DFT results

We ran r2SCAN on stannite CZTSe (under biaxial strain of -1% in the (110) plane) and found that its E_strain is 1.644 meV/atom and its mean in-plane stress σ_∥ (positive = tensile) is -1.161 GPa. We ran PET-OMAD-S (machine-learned potential) on In3ZnAg4La2 (space group Amm2) (applied [100]–[010] shear of +2.25%) and found that its E_strain is 0.674 meV/atom and its σ_shear is 0.410 GPa. We ran r2SCAN on Ba4PI4Br (space group C2/m) (+1.6% (100) biaxial strain, out-of-plane dimension fixed) and found that its E_strain is 2.866 meV/atom and its mean in-plane stress σ_∥ (positive = tensile) is 0.585 GPa. When Na2PbHgCl6 (space group R3) (+1.5% uniaxial strain along [1-100]) is calculated with PBEsol, the E_strain is 0.342 meV/atom and the uniaxial stress (tension positive) is 0.274 GPa. When ordered CdS0.2Te0.8 (space group I-4) (applied [001]–[110] shear of +1.12%) is calculated with Stillinger-Weber (force field), the E_strain is 0.335 meV/atom and the σ_shear is 0.310 GPa. When scheelite hafnium germanate (uniaxial strain ∥ [100]: +2.4%) is calculated with r2SCAN, the E_strain is 6.114 meV/atom and the uniaxial stress (tension positive) is 7.963 GPa. We ran r2SCAN on ordered MgSe0.75Te0.25 (space group Cm) (uniaxial strain ∥ [010]: +0.5%) and found that its E_strain is 0.098 meV/atom and its uniaxial stress (tension positive) is 0.224 GPa. When K2SrSnS4 (space group I-42m) (-4.5% biaxial strain in the (001) plane, other dimensions held) is calculated with r2SCAN, the E_strain is 21.86 meV/atom and the mean in-plane stress σ_∥ (positive = tensile) is -3.258 GPa. When aluminum vanadate (AlVO4) (space group F-43m) (+2% (001) biaxial strain, out-of-plane dimension fixed) is calculated with MS2, the E_strain is 10.57 meV/atom and the mean in-plane stress σ_∥ (positive = tensile) is 3.887 GPa. When Tl2Au2I3Br5 (space group P1) (+3% (001) biaxial strain, out-of-plane dimension fixed) is calculated with rVV10, the E_strain is 6.483 meV/atom and the mean in-plane stress σ_∥ (positive = tensile) is 0.875 GPa. We ran PBEsol on AlGa2P2As (space group I-4m2) (under biaxial strain of -1.5% in the (001) plane) and found that its E_strain is 4.152 meV/atom and its mean in-plane stress σ_∥ (positive = tensile) is -2.010 GPa. We ran CHGNet 0.3.0 (machine-learned potential) on AgAlSe2 (space group P3m1) (-1.5% uniaxial strain along [1-100]) and found that its E_strain is 0.502 meV/atom and its uniaxial stress (tension positive) is -0.515 GPa. We ran HISS+SOC on Pb2SeTe (space group R-3m) (-3% biaxial strain in the (0001) plane) and found that its E_strain is 10.94 meV/atom and its mean in-plane stress σ_∥ (positive = tensile) is -1.785 GPa. When Sr2OI2 (space group Ibam) (+2% biaxial strain in the (100) plane) is calculated with SCAN+rVV10, the E_strain is 3.266 meV/atom and the mean in-plane stress σ_∥ (positive = tensile) is 0.826 GPa. When Fr2BaSrF6 (space group Fm-3m) (+2% biaxial strain in the (111) plane, other dimensions held) is calculated with r2SCAN+D3(BJ), the E_strain is 5.071 meV/atom and the mean in-plane stress σ_∥ (positive = tensile) is 1.647 GPa. We ran PET-OMat-S (machine-learned potential) on MnPd5 (space group P-62m) (+4.5% shear strain between [1-100] and [11-20]) (remark: not the ground state) and found that its E_strain is 4.354 meV/atom and its σ_shear is 1.687 GPa. When Cu2CdSiSe4 (space group Pmn21) (+1% uniaxial strain along [100]) is calculated with r2SCAN, the E_strain is 0.491 meV/atom and the uniaxial stress (tension positive) is 0.703 GPa. When B2PAs (space group P-4m2) (uniaxial strain ∥ [100]: -2.4%) is calculated with PET-MAD-S 1.6 (machine-learned potential), the E_strain is 7.425 meV/atom and the uniaxial stress (tension positive) is -8.220 GPa. When TeSe3O8 (space group Ama2) (uniaxial strain ∥ [010]: -3%) is calculated with r2SCAN+rVV10+SOC, the E_strain is 1.327 meV/atom and the uniaxial stress (tension positive) is -0.986 GPa. We ran r2SCAN on In2Tl3Cl2Br3 (space group Cm) (under biaxial strain of +2.4% in the (001) plane) and found that its E_strain is 2.329 meV/atom and its mean in-plane stress σ_∥ (positive = tensile) is 0.449 GPa. When Si6GeC5 (space group P31m) (applied [1-100]–[0001] shear of +4.5%) is calculated with r2SCAN, the E_strain is 9.465 meV/atom and the σ_shear is 5.717 GPa. We ran PET-OMAD-S (machine-learned potential) on Cu4CaAs2 (space group R-3m) (applied [0001]–[1-100] shear of +2.25%) and found that its E_strain is 0.467 meV/atom and its σ_shear is 0.430 GPa. When Ca2PF (space group Pmmn) (under biaxial strain of +3% in the (001) plane) is calculated with PBEsol, the E_strain is 11.89 meV/atom and the mean in-plane stress σ_∥ (positive = tensile) is 2.899 GPa. We ran LDA on TiO2-II (space group Pbcn) (-1.5% biaxial strain in the (001) plane) and found that its E_strain is 5.565 meV/atom and its mean in-plane stress σ_∥ (positive = tensile) is -6.130 GPa. We ran PET-MAD-S 1.6 (machine-learned potential) on InCu4Lu (space group F-43m) (under biaxial strain of +2.4% in the (001) plane) and found that its E_strain is 8.652 meV/atom and its mean in-plane stress σ_∥ (positive = tensile) is 3.820 GPa. We ran Tersoff (force field) on ordered Si0.5Ge0.5 (space group P-6m2) (under biaxial strain of +1% in the (0001) plane) and found that its E_strain is 2.620 meV/atom and its mean in-plane stress σ_∥ (positive = tensile) is 1.944 GPa. We ran PET-OMat-S (machine-learned potential) on BiCo4In4Sb3 (space group P-43m) (uniaxial strain ∥ [110]: +1%) and found that its E_strain is 0.532 meV/atom and its uniaxial stress (tension positive) is 0.859 GPa. We ran GFN1-xTB (tight binding) on SnSi2Ge3 (space group I-4m2) (+2% strain along [001], no Poisson relaxation) and found that its E_strain is 3.039 meV/atom and its uniaxial stress (tension positive) is 1.959 GPa. We ran MACE-MPA-0 (machine-learned potential) on ZnTi4 (space group I4/mmm) (under biaxial strain of +2.4% in the (100) plane) and found that its E_strain is 11.83 meV/atom and its mean in-plane stress σ_∥ (positive = tensile) is 4.629 GPa. When ScRbGeCl6 (space group P312) (-2.25% (10-10) biaxial strain, out-of-plane dimension fixed) is calculated with PBEsol (remark: doubtful: two programs disagree under PBEsol), the E_strain is 3.514 meV/atom. We ran r2SCAN on IrSnTe (space group P21/c) (-4.5% biaxial strain in the (001) plane) (remark: doubtful: two programs disagree under PBEsol) and found that its E_strain is 83.64 meV/atom. When ZnBeO2 (space group I-42d) (under biaxial strain of +1.5% in the (100) plane) is calculated with PBEsol, the E_strain is 2.338 meV/atom and the mean in-plane stress σ_∥ (positive = tensile) is 3.163 GPa.